DFT results

## Mo (Im-3m), cleavage through a sheet of Zn on Mo sites in the (100) plane, 2.52 Zn per nm² or 1 per 4 primitive cells of the plane, neutral cell, cut between atomic planes 1.58 Å apart
r2SCAN results
remark: r2SCAN probably overstates the clean faces' magnetism
rigid separation energy (rigidly separated, far apart): 6.679 J/m²

## MoSi2 (I4/mmm), cleavage through a sheet of Ge on Si sites in the (001) plane, C11b structure, 2.44 Ge per nm² or 1 per 4 primitive cells of the plane, neutral cell, cut between atomic planes 1.33 Å apart, with Si outermost on both sides
r2SCAN results
rigid separation energy (at a rigid opening of 2.2 Å): 4.404 J/m²
rigid separation energy (rigidly separated, far apart): 4.737 J/m²

## Cu (Fm-3m), decohesion at a (100) layer of germanium atoms substituting for copper, 3.92 Ge per nm² or 1 per 4 primitive cells of the plane, neutral cell, cut between atomic planes 1.79 Å apart
r2SCAN results
rigid separation energy (at a rigid opening of 0.25 Å): 0.263 J/m²
rigid separation energy (at a rigid opening of 0.45 Å): 0.644 J/m²
rigid separation energy (at a rigid opening of 0.53 Å): 0.810 J/m²
rigid separation energy (at a rigid opening of 0.65 Å): 1.058 J/m²
rigid separation energy (at a rigid opening of 0.9 Å): 1.537 J/m²
rigid separation energy (at a rigid opening of 1.4 Å): 2.237 J/m²

## TiN (Fm-3m), decohesion at a (100) layer of oxygen atoms substituting for nitrogen, 2.79 O per nm² or 1 per 4 primitive cells of the plane, neutral cell, cut between atomic planes 2.12 Å apart, with Ti and N outermost on both sides
r2SCAN results
rigid separation energy (at a rigid opening of 0.25 Å): 0.461 J/m²
rigid separation energy (at a rigid opening of 0.38 Å): 0.855 J/m²
rigid separation energy (at a rigid opening of 0.45 Å): 1.072 J/m²
rigid separation energy (at a rigid opening of 0.65 Å): 1.649 J/m²
rigid separation energy (at a rigid opening of 0.9 Å): 2.207 J/m²
rigid separation energy (at a rigid opening of 1.4 Å): 2.841 J/m²

## Rh (Fm-3m), cleavage through a sheet of Y on Rh sites in the (111) plane, 4.0 Y per nm² or 1 per 4 primitive cells of the plane, neutral cell, cut between atomic planes 2.19 Å apart
r2SCAN results
remark: r2SCAN probably overstates the clean faces' magnetism
rigid separation energy (at a rigid opening of 2.2 Å): 3.792 J/m²
rigid separation energy (rigidly separated, far apart): 4.150 J/m²

## Ru (P63/mmc), decohesion at a (0001) layer of gallium atoms substituting for ruthenium, 3.95 Ga per nm² or 1 per 4 primitive cells of the plane, neutral cell, cut between atomic planes 2.13 Å apart
r2SCAN results
remark: r2SCAN probably overstates the clean faces' magnetism
rigid separation energy (at a rigid opening of 0.25 Å): 0.431 J/m²
rigid separation energy (at a rigid opening of 0.45 Å): 1.059 J/m²
rigid separation energy (at a rigid opening of 0.54 Å): 1.364 J/m²
rigid separation energy (at a rigid opening of 0.65 Å): 1.735 J/m²
rigid separation energy (at a rigid opening of 0.9 Å): 2.521 J/m²
rigid separation energy (at a rigid opening of 1.4 Å): 3.689 J/m²